{"compound": "SnZnSe2", "space_group": "No. 59", "method": "r2SCAN+rVV10", "n(589 nm)": 4.030, "n(193 nm)": 1.813, "extinction coefficient k at 193 nm": 1.834}
{"compound": "B5N3As2", "space_group": "Imm2", "system": "on the lattice of B5N3P2", "method": "mBEEF", "remark": "doubtful", "n(589 nm)": 2.649}
{"compound": "Rb2NaIrO6", "space_group": "No. 225", "method": "r2SCAN", "n(589 nm)": 2.432, "n(193 nm)": 2.448}
{"compound": "B5N3Sb2", "space_group": "No. 44", "method": "rSCAN", "remark": "doubtful", "n(589 nm)": 1.333}